r²SCAN predicts that Ag2P3 (C2/m) has a crystal density of 5.24 g/cm3, an energy above the convex hull of competing phases of 14 meV atom⁻¹ and a cohesive energy (E_coh) of 3.21 eV/atom. In the lab, Ag2P3 (phase not stated) shows a density of 4.63 g/cm³ (293 K).
r²SCAN predicts that a (110)-oriented surface of perovskite RuPbO₃ (Pnma, orthorhombic) has an E_surf of 0.89 J/m^2.
r²SCAN+rVV10 gives Zr₂InSe₄ (P2/m, monoclinic) a bulk elastic modulus of 35 GPa.
r²SCAN predicts that CdZnGe2P4 (I-4) has a r2SCAN Boltzmann-transport lattice thermal conductivity κ_l along the best-conducting direction at room temperature of 19.38 W/(m K).
TASK predicts that distorted-rutile NbO₂ (I4₁/a, tetragonal) has a theoretical E_g^dir − E_g (TASK) of 0.05 eV.
HSE06 gives Ag₆Si₂O₇ (P2/c, monoclinic) a net magnetic moment μ of 0.00 Bohr magnetons per atom.
r²SCANh gives Ga₂ZnO₄ spinel a total (electronic + ionic) dielectric constant of 10.2. Experimentally, it has a static permittivity of 9.8 (spinel, at 9 GHz, depends on ceramic density).
DD-r²SCANH with spin-orbit coupling predicts that CaCuSF (P4/nmm) has a theoretical E_g of 3.60 eV.
r²SCAN+rVV10 predicts that alpha-SeO₂ has a crystal density of 4.24 g/cm3, an energy above the convex hull of competing phases of -198 meV atom⁻¹ and a cohesive energy (E_coh) of 3.55 eV/atom. Experimentally, it has a density of 4.161 g/cm³ (downeyite, X-ray).
HSE06 predicts that Ga₄CdAs₄S (R3m, rhombohedral) has a theoretical lowest direct bandgap of 1.24 eV.
r²SCAN gives Hf₄AgN₃ (R3̄m, rhombohedral) a shear modulus of 110 GPa and a Young's modulus E of 279 GPa.
HSE06 gives beta-BeLi₂SiO₄ an electronic part of the relative permittivity (ε_el) of 2.63, a min. optical phonon freq. (Γ point) of 208 cm-1 and a frequency of the highest optical mode at the Γ point (LO–TO splitting included) of 1076 cm-1.
r²SCAN gives Mn₅SiC (Cmcm, orthorhombic) a bulk elastic modulus of 133 GPa.
r²SCAN predicts that Sc6In2N (Fm-3m) (remark: the magnetic order is undecided) has a net magnetic moment μ of 0.24 Bohr magnetons per atom.
r²SCAN predicts that W₂AgTmO₈ (C2/m, monoclinic) has a V/N of 12.4 Å^3/atom.
r²SCAN predicts that GaInZn₃O₆ (R3m, rhombohedral) has a bulk elastic modulus of 167 GPa.